First-principles data

The V_{Mo}^0 defect in a sheet of molybdenum(IV) telluride (36-site supercell, μ_Te at the Te-rich limit) was studied in PET-MAD-S 1.6 (machine-learned potential), where its E_form equals 1.62 eV. Within PET-MAD-S 1.6 (machine-learned potential), ZrTi4N5 [I4/mmm] is found to have a c44 of 113.4 GPa. A thin (110)-oriented layer of ordered PtCd0.5Zn0.5 (~8 Å thick, outermost Cd replaced by Li) was studied in DFT-PBEsol, where its DOS near EF (about ±0.2 eV) equals 0.414 states/eV per atom. triclinic ordered Hf0.5Zr0.5Br1.5Cl2.5 [P1, triclinic] was studied in optB88-vdW (remark: doubtful), where its electron band mass equals 5.03 m₀. The Se_{i}^0 defect in orthorhombic NaSbSeTe [Pmn21, orthorhombic] (supercell of 32 atoms) was studied in PBE+D3(BJ), where its max. displacement of host atoms equals 1.173 Å. Within DFT-PBE, the (110) facet of indium monoantimonide (slab thickness = 4.7 Å) is found to have an average nearest-neighbor distance ⟨dNN⟩ of 2.827 Å, a distance between the top and bottom atomic planes of the slab of 2.988 Å and a min. internuclear distance of 2.827 Å. Bi substituting for Se in a sheet of TaSe2 (1 in 24) was studied in DFT-PBE (remark: doubtful), where its work function Φ equals 5.30 eV. A sheet of TiSSe [P63mc] (2 layers) was studied in DFT-PBEsol (remark: doubtful), where its ionization energy equals 6.03 eV. Al5PAs3Sb [R3m] was studied in DFT-PBE (remark: doubtful), where its electron band mass equals 0.35 m₀. The (10-10) facet of trigonal CdZn2Mg3O6 [P31m, trigonal] (slab thickness = 10.0 Å) was studied in SevenNet-0 (machine-learned potential), where its surface energy σ equals 1.07 J/m2. monoclinic ordered GeS0.5Se0.25Te0.25 [Pm, monoclinic] was studied in rev-vdW-DF2 (remark: doubtful), where its electron band mass equals 0.25 m₀. The (100) facet of orthorhombic GaB2As3 [Imm2, orthorhombic] (slab thickness = 7.2 Å) was studied in DFT (r2SCAN), where its average nearest-neighbor distance ⟨dNN⟩ equals 2.109 Å, its distance between the top and bottom atomic planes of the slab equals 5.933 Å and its min. internuclear distance equals 2.027 Å. The (101) facet of tetragonal Bi2Fe2Rb [I4/mmm, tetragonal] (slab thickness = 10.5 Å) was studied in DFT-PBEsol, where its average nearest-neighbor distance ⟨dNN⟩ equals 2.717 Å, its distance between the top and bottom atomic planes of the slab equals 9.247 Å and its min. internuclear distance equals 2.335 Å. Within r²SCAN+rVV10, Cl substituting for O (site 3 of 4) in LuScSi2O7 [C2] (1 in 21) is found to have a cell spin magnetic moment of 1 Bohr magnetons and a largest atomic spin magnetic moment of 0.196 Bohr magnetons. Within DFT (r2SCAN), the As_{Ge} defect in tetragonal Ru2ThGe2 [I4/mmm, tetragonal] (1/10 substitution) is found to have an energy of substitution of -0.33 eV. The Ga_{Sn} defect in cubic SnNi4Zr [F-43m, cubic] (1/4 substitution) was studied in DFT-PBEsol, where its energy of substitution equals -0.19 eV.